According to Boltzmann equation in PET-MAD, on a structure that the potential relaxed and DFT didn't, triclinic LiAgLu2Mg8S12 (P1, #1) (temperature: 300) has a share of the heat-carrying phonons' scattering that is by four-phonon collisions at 300 K by the Boltzmann equation in a learned potential of 10.0 %, a free path beyond which half of the heat is carried at 300 K by the Boltzmann equation in a learned potential of 5.8 nm, a lattice thermal conductivity along a at 300 K by the Boltzmann equation in a learned potential of 1.48 W/(m K), a lattice thermal conductivity along b at 300 K by the Boltzmann equation in a learned potential of 1.32 W/(m K) and a lattice thermal conductivity along c at 300 K by the Boltzmann equation in a learned potential of 1.17 W/(m K).

According to r²SCAN with the coupling to phonons, hexagonal V4BP3 (P6_3/mmc, #194) (spin-orbit: if heavy) has a Sommerfeld coefficient γ in r2SCAN, with any correction for spin-orbit coupling of 12.63 mJ/(mol K²).